r2SCAN ΔSCF run on low-density amorphous InGaZnO4 (5.53 g/cm³), O atom (of those within 4 Å) whose 1s level changes most at an O vacancy (charge +2) (remark: not checked against measurements; a learned potential made the glass; without the cell's charged background, about 0.2 eV higher per unit of positive charge; some sites include a lasting rearrangement of the glass) finished: core-level O 1s binding-energy shift (relative to its element's mean in the defect-free film, mean over the 4 sites where it's bonded to 1 In, 1 Ga and 2 Zn) = 0.44 eV